Calculated properties

[r²SCAN+rVV10] epitaxial Mo strained to the in-plane lattice of Ti(0001), 3 ML (remark: the slab's magnetism may be an artefact): E_vac − E_F = 4.37 eV, nearest-neighbor distance from the first layer to substrate Ti = 2.62 Å, magnitude of the topmost atomic layer's Hirshfeld magnetic moment per atom (spin only) = 0.00 μ_B, d-band center of the top layer relative to the Fermi level = -0.16 eV
[r²SCAN+rVV10//rev-vdW-DF2] reaction Mo((CH3)3CN)* + O* → Mo(CH3C(CH2)(CH3)N)* + OH* on Mo(111) (remark: this method puts whole depositions too far uphill): reaction energy at infinite separation of the adsorbed species = 0.46 eV
[r²SCAN on r²SCAN+rVV10 geometries] freestanding (111)-oriented film of cubic HfO2 (P-43m, 8 cation layers thick), no adsorbates, symmetry imposed (remark: not checked against measurements; keeps its phase only while its symmetry is held): specific surface energy (mean of both faces) = 1.23 J/m^2, excess energy over the monoclinic bulk crystal (space group P21/c) = 390.2 meV per cation, absolute vacuum-level difference between the two surfaces = 0.04 eV
[scalar-relativistic PBE0] chlorine–zirconium neutral-atom pair in isolation, head-on impact, CM-frame energies, lowest electronic state obtained (remark: not checked against measurements): classical turning point at 1000 eV = 0.540 Å, classical turning point at 3000 eV = 0.3686 Å
[LAK on r²SCAN geometries] non-crystalline InGaZnO4 formed by cooling at 3 kelvin per picosecond, O atom (bonded to 1 In, 2 Ga and 1 Zn; 3.12 Å from the defect) at an O vacancy (charge +2; the missing O was bonded to 3 In; nearest metals In at 2.3 Å, In at 2.6 Å, In at 2.7 Å, Ga at 2.8 Å and Ga at 3.1 Å) (remark: such values missed their lab check; a learned potential made the glass): oxygen-17 quadrupolar coupling C_Q = 3.02 MHz
[B2GP-PLYP-D3(BJ)//ωB97X-D3(BJ)] gaseous SnCl3(StBu), name: (tert-butanethiolato)trichlorotin (remark: not checked against measurements): vertical IP = 9.51 eV, IP_ad = 9.07 eV, EA (vertical) = 0.88 eV, adiabatic electron affinity (AEA) = 2.03 eV, vertical detachment energy (VDE) of the anion = 3.30 eV
[optB86b-vdW on r²SCAN geometries] NiAl (Pm-3m), Pt migration by the vacancy mechanism, on Ni's site, paired with a vacancy of Ni (remark: not checked against measurements; activation energies built on it missed their lab check): migration barrier in all three dimensions = 2.75 eV, E_saddle,max (solute hops) − E_min (solute–vacancy pair) = 2.75 eV
[r²SCAN+rVV10] SiOCN (amorphous, 11 at% H, model formula Si40O40N18C10H14), one N2 molecule, at one cell's bottleneck, in a ring of 10 Si, 2 C, 2 N and 6 O atoms, centred 2.19 Å from the nearest atom of the undisturbed glass, closest contact N to H 2.31 Å, at the transition state (remark: the glass is a bond-switching model; for the intact gas, which may also react with the glass): guest harm. vib. freq. (highest, glass fixed) = 2480 cm-1, guest harm. vib. freq. (2nd highest, glass fixed) = 290 cm-1, harmonic vibrational frequency of the guest's 3rd highest mode with the glass atoms frozen = 250 cm-1, 4th highest harmonic frequency of the guest (host atoms fixed) = 210 cm-1, 5th highest harmonic frequency of the guest (host atoms fixed) = 160 cm-1